DFT results

In2CuNi2 (#156) by DFT (PBEsol) → enthalpy of formation -0.07 eV per atom
V3Cr5 (Cmmm) by PET-OMat-S (machine-learned potential) → enthalpy of formation -0.07 eV per atom
Cd2Co5Fe (#139) by DFT (PBEsol) → enthalpy of formation 0.18 eV per atom
Sn3Ga2Cd2 (#2) by DFT (r2SCAN) → enthalpy of formation 0.14 eV per atom
ScGaGe (Cmcm) by PET-MAD-S 1.6 (machine-learned potential) → enthalpy of formation -0.57 eV per atom
ZnLi3Rh8Ge4 (#139) by MACE-MPA-0 (machine-learned potential) → enthalpy of formation -0.49 eV per atom
Ni2Ge3 (#15) by optB88-vdW (remark: doubtful: it includes the strain energy of another functional's geometry) → enthalpy of formation -0.08 eV per atom
ordered Hf0.5Zr0.5B (#123) by DFT-LDA (remark: doubtful: it includes the strain energy of another functional's geometry) → enthalpy of formation -0.39 eV per atom
ZnMgCaSi2 (#119) by mBEEF → enthalpy of formation -0.28 eV per atom
MgGeTe2 (P4/mmm) by WC (remark: doubtful: it includes the strain energy of another functional's geometry) → enthalpy of formation -0.47 eV per atom
CaHfN2 (Imma), P-1 order by hybrid DFT (HSE06) (remark: doubtful: it includes the strain energy of another functional's geometry) → enthalpy of formation -1.53 eV per atom
C7H9NO2S (P1) by r2SCAN+D3(BJ) → enthalpy of formation -0.29 eV per atom
PdCs2TeO6 (#164) by DFT (r2SCAN) → enthalpy of formation -1.30 eV per atom
BiAu3Se4 (#12) by MS-B86bl (remark: doubtful: it includes the strain energy of another functional's geometry) → enthalpy of formation -0.01 eV per atom
WZr8 (#139) by vdW-DF-cx (remark: doubtful: it includes the strain energy of another functional's geometry) → enthalpy of formation 0.09 eV per atom
Sn2Cu2YCa (#164) by AM05 → enthalpy of formation -0.52 eV per atom